First-principles data

Compound; Symmetry; Case; Theory; Result
tetragonal TlNiCoSe2; I-4m2; double counting: fixed, kelvin: 600; PBEsol+DMFT at 600 K with a fixed double counting, paramagnetic; "paramagnetic DMFT band gap 0.0 eV; DMFT quasiparticle mass enhancement m*/m_b 2.2; electronic specific heat coefficient γ per formula unit from dynamical mean-field theory 31.3 mJ/(mol K²); max. long-lived local moment m_z (DMFT, PM phase) 1.2 Bohr magnetons; largest instantaneous local magnetic moment along one axis from DMFT 1.75 Bohr magnetons"
Li2ZnB2O5; P21/c; -; HSE06; "theoretical direct band gap 6.45 eV; ρ_calc 3.76 g/cm3; energy relative to competing phases 30 meV/atom"